Ga_Si in zincblende Ge0.5Si0.5 in F-43m (ordered model, charge -1, no free-carrier scattering, 1e20 defects/cm³, 300 K, relaxation-time approximation) was studied in HSE06 (partly with r²SCAN force constants) + T-matrix and Boltzmann transport (remark: the same calculation in r2SCAN missed its lab check on dopants that give free carriers; the real, disordered material conducts heat much less well), where its 50% accumulation frequency of the lattice thermal conductivity equals 1.7 THz and its phonon mean free path (MFP) at which cumulative κ reaches 50% of the total equals 890 nm.